With DFT-PBEsol, we obtain for a BaVAs2O8(100) slab [C2/m, No. 12] (t_film = 4.1 Å) a net moment of 0.1 μB per atom.

Calculations on CoNi2Zn [P4/mmm, No. 123] with DFT-PBEsol yield a net moment of 0.6 μB per atom.

With HSEsol, we obtain for a Co2Pd(10-10) slab [P-62m, No. 189] (t_film = 3.9 Å) (remark: doubtful: the cells may be in different spin or electronic states, so their differences needn't come from the stated change) a net moment of 1.5 μB per atom.

Calculations on a Cs2RbFeF6(110) slab [Fm-3m, No. 225] (t_film = 6.5 Å) with DFT-HSE06 yield a net moment of 0.5 μB per atom.

Calculations on a (100) film of Fe10Si (about 10 Å thick) with DFT-HSE06 yield a net moment of 2.6 μB per atom.

Calculations on a slab cut parallel to the (101) plane of CrAl4 (thickness ≈ 12 Å, indexed as {215} in the underlying tetragonal cell, Ga substituted for the outermost Al) with DFT-HSE06 yield a net moment of 0.6 μB per atom.

Calculations on CuS2C2O6F6 [P-1, No. 2] with vdW-DF2 yield a net moment of 0.1 μB per atom.

With DFT-PBEsol, we obtain for the (010) surface of Fe2Pt2Pd5 [C2/m] (7.6 Å film) a net moment of 0.9 μB per atom.

With DFT-PBEsol, we obtain for a Fe2CoPt(100) slab [I-4m2, No. 119] (t_film = 3.6 Å) a net moment of 2.0 μB per atom.

Calculations on the (0001) surface of Co2PtNi3 [R-3m] (18.5 Å film) with DFT-HSE06 (remark: doubtful: the cells may be in different spin or electronic states, so their differences needn't come from the stated change) yield a net moment of 1.2 μB per atom.

With DFT-PBEsol, we obtain for a V5MoFe4(110) slab [P4/mmm, No. 123] (t_film = 4.1 Å) a net moment of 0.1 μB per atom.

Calculations on AuBe5-type UPt5 with DFT-HSE06 yield a net moment of 0.3 μB per atom.